PBE run on nickel mercury silicide (Ni2HgSi) [P4/mmm], at 16 GPa finished: density of states N(E) averaged over approximately EF ± 0.2 eV = 0.330 states/eV per atom, ⟨vF⟩ = 6.511 10⁵ m/s
PBE+D3(BJ) run on SnSSe [P-6m2] finished: density of states N(E) averaged over approximately EF ± 0.2 eV = 0.417 states/eV per atom